{"compound": "GaAs (111)A (clean, 2x2 reconstruction)", "system": "neutral Se atom on As's site, periodic surface cell, 1.66 nm²", "method": "HSE06-D3(BJ)//r2SCAN+rVV10", "remark": "r2SCAN+rVV10 missed its lab check; its electronic state is in doubt; may include the trapping of the dopant's carrier", "energy change on moving the atom from the sixth to the fourth layer [eV]": -0.15}
{"compound": "clean InN(0001)-2×2 with In adatoms", "system": "neutral P atom on N's site, 1.30 nm² cell", "method": "RPBE//r2SCAN+rVV10", "remark": "r2SCAN+rVV10 missed its lab check; includes a rearrangement of the surface", "energy change on moving the atom from the sixth to the fourth layer [eV]": -0.22}